Computed values

Sr2Cu3ZnAs4 in P-4m2; DFT (r2SCAN); wavelength at the reflectance minimum: 660 nm; reflectance at the dip minimum: 33 %
ordered BaZn₂Ga₀.₅Al₁.₅ in No. 115; DFT (r2SCAN); wavelength at the reflectance minimum: 500 nm; reflectance at the dip minimum: 52 %